Computed values

Within DFT (r2SCAN), Hf3ZrCN3 (Pmm2) is found to have a λ of 0.648 and an electronic mean free path at T = 300 K of 6.308 nm.
Within MACE-MPA-0+D3(BJ) (machine-learned potential), rhombohedral Ca2AsPS6 (R3) (+1% (0001) biaxial strain) is found to have a cell volume per atom of 23 A^3/atom.
trigonal Hf2TiS6 (P-3m1) was studied in PBEsol+DMFT, where its maximum dynamically screened moment of a d shell in the paramagnetic state equals 0.000 Bohr magnetons and its largest instantaneous d-shell moment m_inst equals 1.420 Bohr magnetons.
Within r²SCAN+rVV10, orthorhombic NbReMo2Se8 (Pmm2) (+3% (010) biaxial strain) is found to have a cell parameter a of 3.471 Å, a cell parameter along the b axis of 12.60 Å, a c of 5.963 Å, a crystallographic density Dx of 7.022 g/cm^3, a ⟨dNN⟩ of 2.547 Å and a min. Nb–1NN distance of 2.589 Å.
monoclinic YMoN3 (P21/m) was studied in TASK, where its hole effective mass mh* harmonically averaged over directions equals 0.754 m0.
Within PBEsol+SOC, rhombohedral W2CoIr3 (R-3m) (remark: not the ground state) is found to have a calculated energy gap of 0.0 eV.
Within DFT (r2SCAN), orthorhombic Sc2Co2MnFeGe4 (C222) (remark: not the ground state) is found to have a net magnetic moment μ of 0.9 μB/atom.
Within hybrid DFT (HSE06), cubic MnFe2Ga (Fm-3m) (remark: not the ground state) is found to have a net magnetic moment μ of 2.6 μB/atom.
Within PET-OMAD-S+D3(BJ) (machine-learned potential), beta-platinum dioxide (Pnnm) (-4.5% [001] uniaxial strain) (remark: without LO-TO splitting) is found to have a highest optical phonon frequency at Γ of 708 1/cm. In experiments on unstrained PtO2 (α, P-3m1), the highest zone-centre phonon is 560 cm⁻¹ (Eg, highest of Raman-active modes only, Raman scattering).
Cs2Al2Se3S (Pm) was studied in DFT-PBEsol, where its vt (polycrystal) equals 1.257 km/s and its elastic Debye temperature θD equals 126.9 K.
Within DFT (r2SCAN), orthorhombic Ca2Co4B4ON (Cmmm) is found to have an isotropic aggregate VP of 7.895 km/s, a vt (polycrystal) of 4.338 km/s and an elastic Debye temperature θD of 663.1 K.
Within hybrid DFT (HSE06), cubic MgTiNi4 (F-43m) is found to have a cell volume per atom of 12 A^3/atom.
InGa3P2Sb2 (P3m1) was studied in DFT-PBEsol, where its density of states within about 0.2 eV of the Fermi energy equals 0.047 states/eV per atom, its GH equals 32.87 GPa, its Hill-averaged Young's modulus equals 83.49 GPa, its C11 equals 106.0 GPa, its C12 equals 42.89 GPa and its C13 equals 29.07 GPa.
Within DFT-PBEsol, rhombohedral Cd6BeS7 (R3m) is found to have a C13 of 47.52 GPa, a C33 of 115.4 GPa, a C44 of 16.13 GPa, a ν_VRH of 0.381, an isotropic aggregate VP of 4.282 km/s and a vt (polycrystal) of 1.878 km/s.
Within hybrid DFT (HSE06), tetragonal MgCuP (P4/nmm) is found to have a calculated energy gap of 0.7 eV.
monoclinic Sn2PtS3Se3 (Cm) was studied in rVV10, where its cell volume per atom equals 24 A^3/atom.